{"compound": "NbMoS4", "space_group": "Cm, no. 8", "system": "2D slab, 2L", "method": "PBE+D3(BJ)", "mean NN distance [Å]": 2.418, "thickness d from the bottommost to the topmost atom [Å]": 9.023, "average spacing between neighboring layers [Å]": 5.878}
{"compound": "Ta3B2", "space_group": "P4/mbm, no. 127", "system": "neutral V_B defect, B-rich environment, 30 atoms per supercell", "method": "PET-MAD-S 1.6 (machine-learned potential)", "defect formation enthalpy ΔHf [eV]": 3.07}